Computed values

Formula  Space group  Method  Remark  Result
La6Ir3Au  P21/m  r2SCAN  -  shear modulus μ 15.4 GPa; modulus of elasticity in tension 42.2 GPa; Poisson's ratio σ 0.37; crystal density 8.91 g/cm³; bulk modulus 49.8 GPa; A$_{U}$ 0.94
MgV3O4F4  Pm  r²SCAN+U  -  magnetic moment per atom 0.42 μ_B/atom
orthorhombic Sn$_{2}$RhMg$_{4}$  Cmmm, orthorhombic  r2SCAN  -  single-crystal elastic constant C44 62.3 GPa; single-crystal elastic constant C55 36.7 GPa; single-crystal elastic constant C66 49.3 GPa
hexagonal Al$_{9}$Co$_{3}$Si  P6$_{3}$/mmc, hexagonal  r2SCAN  metallic, and in good metals electrons carry most of the heat  κ$_{e}$ (Wiedemann–Franz, 300 K) 46 W/m·K; B/G 1.63; longitudinal wave velocity 7.75 km s⁻¹; transverse speed of sound 4.51 km s⁻¹; average speed of sound 5.00 km s⁻¹; T$_{D}$ 626 K; κ$_{L}$,min 1.6 W/m·K
(C4H10N2)(C6H6O2)  P-1  r²SCAN+rVV10  -  formation enthalpy -0.23 eV/atom
monoclinic GaZnAg$_{3}$Mg  P2$_{1}$/m, monoclinic  r2SCAN  -  mean Bader charge on magnesium atoms 1.53 e; mean Bader charge on silver atoms -0.54 e; mean Bader charge on zinc atoms 0.20 e; mean Bader charge on gallium atoms -0.11 e
monoclinic Cr$_{2}$Zn$_{2}$O$_{7}$  Cm, monoclinic  r²SCAN+U  -  electron effective mass for density of states calculations 3.3 mₑ; conduction band effective density of states N$_{c}$ at room temperature 1.5e+20 per cm³; energy separation to the next conduction band of the same spin 0.05 eV; energy separation to the opposite-spin conduction band minimum 0.19 eV; effective mass of a hole (m*$_{h}$) 2.5 mₑ; hole density-of-states effective mass 2.0 mₑ
BaMg6Sn6  Immm  r2SCAN  -  R(450 nm) 69 %; R(550 nm) 67 %; R(633 nm) 63 %; R(650 nm) 63 %